DFT results

At the DFT-HSE06 level, lead zinc selenide (Pb3Zn4Se7) (space group Cm, #8) shows a mean distance between the Se site and its first-shell neighbors of 2.542 Å.

At the DFT-HSE06 level, EuSrTi2O6 (space group I-42m) (at 4 GPa) shows a maximum spin magnetic moment on a single atom of 6.615 μB.

According to mBJ, Mg7SnO8 (space group R-3m) (remark: doubtful: the gap is so narrow that the bands may be inverted) has a hole effective mass mh* harmonically averaged over directions of 0.818 m_e.

According to rVV10, C4HP5 (space group P2_1/c, #14) has a G_VRH of 5.44 GPa, an aggregate Young's modulus Y (VRH) of 14.05 GPa and a νH of 0.290.

At the PET-MAD-S 1.6 (machine-learned potential) level, TaIrGe (space group P4/nmm) shows an energy relative to the ordered F-43m structure of 345.9 meV atom⁻¹.

According to PET-OMat-S (machine-learned potential), Al5NAs2P2 (space group R3m, #160) has a bulk elastic modulus of 82 GPa.

According to SOGGA, stannite-type Cu2CdSnTe4 (uniaxial strain ε = +1.5% along [100]) has a strain energy of 0.669 meV atom⁻¹ and an axial stress under uniaxial loading (tensile positive) of 0.520 GPa.

At the DFT-r2SCAN level, La2PdPtGe2N2 (space group P-4m2, #115) (uniaxial strain ε = +0.8% along [110]) shows a N(E) within ~0.2 eV of EF of 0.396 states/eV per atom, a strain energy of 0.316 meV atom⁻¹ and an axial stress under uniaxial loading (tensile positive) of 0.748 GPa.